Au<sub>3</sub>Cu<sub>2</sub> in P-3m1, +3.6% uniaxial strain along [11-20] | HSE06 | density of states N(E) averaged over approximately E<sub>F</sub> ± 0.2 eV: 0.232 states/eV per atom
Cr<sub>2</sub>GaC MAX phase, -3% biaxial strain in the (0001) plane, other dimensions held | r2SCAN | density of states N(E) averaged over approximately E<sub>F</sub> ± 0.2 eV: 0.609 states/eV per atom | E(ε) − E(0): 31.23 meV atom⁻¹ | mean in-plane normal stress in the tension-positive convention: -16.39 GPa
A15 Mo<sub>3</sub>Pt, at 5 GPa | HSE06 | density of states N(E) averaged over approximately E<sub>F</sub> ± 0.2 eV: 0.536 states/eV per atom
Cr<sub>2</sub>Co<sub>5</sub>Ni in I4/mmm | PBEsol (remark: doubtful) | density of states N(E) averaged over approximately E<sub>F</sub> ± 0.2 eV: 0.981 states/eV per atom | spin polarization near the Fermi level: -64.93 % | highest spin magnetic moment among all atomic sites: 1.552 μB
HfTa<sub>4</sub>C<sub>3</sub>N in Cm | TPSS | density of states N(E) averaged over approximately E<sub>F</sub> ± 0.2 eV: 0.429 states/eV per atom
Pd<sub>4</sub>Cd<sub>3</sub>Al in I4/mmm | optPBE-vdW | density of states N(E) averaged over approximately E<sub>F</sub> ± 0.2 eV: 0.391 states/eV per atom
Ru<sub>3</sub>Co<sub>3</sub>Ni in I4mm | r2SCAN | density of states N(E) averaged over approximately E<sub>F</sub> ± 0.2 eV: 0.983 states/eV per atom | spin polarization near the Fermi level: -18.38 % | highest spin magnetic moment among all atomic sites: 2.062 μB
antiperovskite La3InN in Pm-3m, +1.5% biaxial strain in the (001) plane | SCAN | density of states N(E) averaged over approximately E<sub>F</sub> ± 0.2 eV: 0.448 states/eV per atom | E(ε) − E(0): 5.148 meV atom⁻¹ | mean in-plane normal stress in the tension-positive convention: 2.085 GPa
MnRuGe in P63/mmc, on the lattice of MnCoGe | LDA | density of states N(E) averaged over approximately E<sub>F</sub> ± 0.2 eV: 0.553 states/eV per atom | spin polarization near the Fermi level: -10.10 % | highest spin magnetic moment among all atomic sites: 2.135 μB | E<sub>MCA</sub> (positive: easy axis, negative: easy plane): -0.001 meV atom⁻¹ | K<sub>u</sub>: -0.019 MJ/m³ | M<sub>orb</sub> for the most magnetic atomic species: 0.018 μB
InCu<sub>2</sub>Sb in P4/mmm | HSE06 | density of states N(E) averaged over approximately E<sub>F</sub> ± 0.2 eV: 0.369 states/eV per atom | average band velocity magnitude at E<sub>F</sub>: 10.79 10⁵ m/s
Al<sub>3</sub>As<sub>2</sub>Se in P-3m1 | r2SCAN | density of states N(E) averaged over approximately E<sub>F</sub> ± 0.2 eV: 0.159 states/eV per atom
HoCo3B2 in No. 191 | HSE06 (remark: doubtful) | density of states N(E) averaged over approximately E<sub>F</sub> ± 0.2 eV: 0.692 states/eV per atom | spin polarization near the Fermi level: -73.64 %
In<sub>3</sub>AlNSb<sub>3</sub> in P3m1, on the lattice of In3AlNAs3 | MS-B86bl | density of states N(E) averaged over approximately E<sub>F</sub> ± 0.2 eV: 0.143 states/eV per atom
TiTaCr<sub>2</sub>C<sub>4</sub> in R-3m, on the lattice of ZrTaCr2C4 | r2SCAN | density of states N(E) averaged over approximately E<sub>F</sub> ± 0.2 eV: 0.317 states/eV per atom | spin polarization near the Fermi level: 54.12 % | highest spin magnetic moment among all atomic sites: 2.495 μB
Ru<sub>2</sub>Co<sub>2</sub>Cu in I4mm | MGGAC | density of states N(E) averaged over approximately E<sub>F</sub> ± 0.2 eV: 0.923 states/eV per atom | spin polarization near the Fermi level: -15.31 % | highest spin magnetic moment among all atomic sites: 1.811 μB
Li<sub>8</sub>Cu in I4/mmm, +1% biaxial strain in the (100) plane | BEEF-vdW | density of states N(E) averaged over approximately E<sub>F</sub> ± 0.2 eV: 0.467 states/eV per atom
Mg<sub>2</sub>Sc<sub>6</sub>O in Fm-3m, -4.5% biaxial strain in the (110) plane, other dimensions held | PBEsol | density of states N(E) averaged over approximately E<sub>F</sub> ± 0.2 eV: 1.034 states/eV per atom | E(ε) − E(0): 46.80 meV atom⁻¹ | mean in-plane normal stress in the tension-positive convention: -9.032 GPa
Co2AgCu2In in P3m1 | HSE06 | density of states N(E) averaged over approximately E<sub>F</sub> ± 0.2 eV: 0.263 states/eV per atom | spin polarization near the Fermi level: -15.78 % | highest spin magnetic moment among all atomic sites: 1.907 μB
Bi2Te3-type In2Te3 in R-3m, at 0.5 GPa | r2SCAN | density of states N(E) averaged over approximately E<sub>F</sub> ± 0.2 eV: 0.221 states/eV per atom
MgHf<sub>3</sub>N<sub>4</sub> in I4/mmm, +0.75% uniaxial strain along [001] | PBEsol | density of states N(E) averaged over approximately E<sub>F</sub> ± 0.2 eV: 0.196 states/eV per atom | E(ε) − E(0): 0.944 meV atom⁻¹ | uniaxial stress σ (positive in tension): 3.571 GPa
Ba<sub>2</sub>Ag<sub>4</sub>Sn<sub>3</sub>As in P-4m2 | LAK | density of states N(E) averaged over approximately E<sub>F</sub> ± 0.2 eV: 0.408 states/eV per atom
Co2PtNiN in P4/mmm, No. 123, under an applied pressure of 10 GPa | WC | density of states N(E) averaged over approximately E<sub>F</sub> ± 0.2 eV: 1.152 states/eV per atom | spin polarization near the Fermi level: -56.80 % | highest spin magnetic moment among all atomic sites: 1.442 μB
Sr<sub>2</sub>TcO<sub>4</sub> in I4/mmm | OFR2 | density of states N(E) averaged over approximately E<sub>F</sub> ± 0.2 eV: 0.320 states/eV per atom
Ba<sub>2</sub>AgHg<sub>4</sub>Sb<sub>3</sub> in P-4m2 | HSE06 (remark: doubtful) | density of states N(E) averaged over approximately E<sub>F</sub> ± 0.2 eV: 0.248 states/eV per atom